Relaxed structures from a DFT study of S on C's site next to Si on C's site in SiC (P63mc); 4H polytype, on the C site with 4 Si at 1.89 Å

They can include metastable forms, forms that only their symmetry keeps from distorting, and reference structures, such as a clean host or a free molecule. Many lattices were held, and may come from another functional. Learned potentials proposed many of the starting structures, and made any amorphous part.

A supercell with the defect (78 C, 1 S and 81 Si atoms, charge +2), relaxed in r2SCAN:
160
Lattice="-6.1558 10.6622 0 7.6948 -2.6655 -10.0772 -12.3116 -5.3311 0" pbc="T T T"
Si 0.002 -5.324 -10.076
Si 3.082 -0.001 -10.075
Si -4.609 2.666 -10.075
C -6.192 -5.283 -8.193
C -3.039 -5.27 -8.188
C -7.689 -2.682 -8.195
C -4.618 -2.664 -8.189
C 1.513 -2.657 -8.194
C 4.539 -2.671 -8.19
C -1.532 -2.643 -8.192
S -9.221 -0.021 -8.218
C -6.12 0.006 -8.188
C -3.067 -0.005 -8.192
C 0.003 -0.006 -8.196
C 3.079 0.003 -8.186
C -1.55 2.634 -8.194
C 1.527 2.642 -8.192
Si -10.824 2.667 -8.239
C -7.582 2.706 -8.189
C -4.586 2.666 -8.188
C -6.146 5.35 -8.189
C -3.102 5.33 -8.193
C -0.087 5.26 -8.196
Si -6.158 -3.555 -7.555
Si -3.056 -3.516 -7.561
Si -0.008 -3.539 -7.561
Si -4.576 -0.896 -7.557
Si -1.53 -0.884 -7.562
Si 1.537 -0.889 -7.564
Si 4.611 -0.892 -7.55
Si -0.022 1.743 -7.562
Si -3.073 1.761 -7.557
Si -4.625 4.443 -7.556
Si -1.613 4.391 -7.561
Si -3.134 7.11 -7.563
Si -4.618 -5.982 -7.471
Si -7.465 -1.025 -7.466
Si -6.089 1.788 -7.539
Si 3.078 1.767 -7.546
Si 1.293 4.309 -7.457
Si -7.669 4.493 -7.545
Si -0.232 6.978 -7.45
Si -9.014 1.959 -7.356
C -7.688 -6.225 -5.659
C -6.162 -3.552 -5.659
C -9.234 -3.548 -5.66
C -3.083 -3.549 -5.671
C -4.617 -0.891 -5.668
C -1.539 -0.886 -5.672
C 1.54 -0.887 -5.67
C -3.078 1.772 -5.666
C -0.001 1.779 -5.672
C -7.698 4.445 -5.651
C -4.622 4.441 -5.664
C -1.551 4.435 -5.669
C -6.161 7.11 -5.667
C -3.087 7.105 -5.668
C -10.793 -0.887 -5.632
C -7.677 -0.899 -5.635
C -12.35 1.75 -5.592
C -9.19 1.78 -5.552
C -6.145 1.779 -5.648
C -10.774 4.483 -5.602
Si -1.549 -2.666 -5.06
Si -0.001 0.001 -5.057
Si 3.084 -0.004 -5.056
Si -4.619 7.996 -5.058
Si -6.166 -5.32 -5.008
Si -7.693 -2.685 -5.011
Si -4.617 -2.666 -5.036
Si -9.225 -0.012 -5.007
Si -6.132 0.009 -5.013
Si -3.079 -0.004 -5.049
Si -10.79 2.679 -5.024
Si -7.65 2.686 -4.973
Si -4.604 2.669 -5.031
Si -1.544 2.663 -5.046
Si 1.535 2.65 -5.026
Si -9.226 5.35 -5.011
Si -6.155 5.335 -5.043
Si -3.085 5.329 -5.047
Si -0.034 5.32 -4.987
Si -1.561 7.997 -5.016
C -9.219 -5.326 -3.177
C -10.772 -2.656 -3.159
C -4.622 -2.668 -3.151
C -3.092 -0.007 -3.17
C -0.001 0.007 -3.169
C -1.539 2.674 -3.168
C -6.159 5.327 -3.157
C -3.071 5.326 -3.16
C -7.716 7.985 -3.183
C -4.608 7.992 -3.164
C -7.696 -2.666 -3.137
C -12.317 -0.01 -3.121
C -9.234 -0.007 -3.139
C -6.155 0 -3.14
C -13.85 2.666 -3.14
C -10.775 2.666 -3.142
C -7.68 2.673 -3.114
C -4.612 2.666 -3.146
C -12.316 5.334 -3.131
C -9.23 5.333 -3.134
Si -10.745 -4.429 -2.571
Si -1.569 0.902 -2.572
Si -15.369 3.572 -2.562
Si -4.614 6.192 -2.566
Si -6.183 8.868 -2.618
Si -7.689 -4.44 -2.51
Si -12.314 -1.787 -2.512
Si -9.232 -1.779 -2.508
Si -6.154 -1.778 -2.513
Si -3.085 -1.778 -2.532
Si -13.854 0.887 -2.514
Si -10.774 0.887 -2.51
Si -7.691 0.888 -2.508
Si -4.616 0.89 -2.516
Si -12.309 3.557 -2.51
Si -9.233 3.555 -2.509
Si -6.143 3.556 -2.504
Si -3.075 3.551 -2.523
Si -10.772 6.221 -2.512
Si -7.695 6.217 -2.525
C -10.728 -4.419 -0.696
C -1.579 0.908 -0.697
C -15.368 3.572 -0.655
C -4.614 6.194 -0.659
C -6.188 8.851 -0.74
C -12.311 -1.783 -0.62
C -9.231 -1.773 -0.62
C -6.156 -1.775 -0.624
C -13.849 0.888 -0.621
C -10.772 0.887 -0.621
C -7.695 0.889 -0.624
C -4.62 0.89 -0.623
C -9.234 3.55 -0.622
C -12.309 3.554 -0.618
C -6.149 3.557 -0.615
C -3.076 3.557 -0.627
C -13.843 6.222 -0.619
C -10.77 6.22 -0.622
C -7.698 6.213 -0.629
C -9.239 8.883 -0.632
Si -4.619 7.999 -0.351
Si 0.004 0.01 -0.311
Si -10.768 -2.656 -0.004
Si -15.376 -0.007 -0.013
Si -12.306 -0.004 -0.001
Si -9.231 0.005 0.001
Si -6.16 0.002 -0.002
Si -3.088 -0.004 -0.009
Si -13.836 2.659 -0.01
Si -10.769 2.661 0
Si -7.694 2.663 -0.005
Si -1.539 2.667 -0.008
Si -15.38 5.35 -0.015
Si -9.241 5.321 -0.004
Si -6.169 5.327 -0.013
Si -10.781 7.995 -0.004
Si -7.72 7.981 -0.025
